Computed values

According to PBEsol ΔSCF on r2SCAN+rVV10 geometries, a surface Hf atom (bonded to 6 O, and to Cl of the adsorbate; 1.9 Å below the adsorbate-free surface's top heavy atom; one of 2 alike) beside reacted Si2Cl6 (split into Cl4Si2 (on O) and 2 × Cl (on Hf)) on hydroxylated monoclinic HfO2(-111), with 2.3 terminal OH, 2.3 bridging OH and 2.3 H2O per nm² (coverage 0.76 per nm²) (remark: its lab check passed, but had no case like this; other products may be lower; less sure for a transition metal in a compound) has a Hf 4f7/2 binding energy shift relative to the substrate peak of 0.09 eV.
According to DD-RSH-CAM, a substitutional Sc impurity at the Ge site in GeSi3 (space group P-4m2) (ordered phase of the alloy) (remark: a charge may not be stable; this method missed its lab check on levels) has a classical electron capture barrier ΔEb (initial charge 0) of 0.26 eV.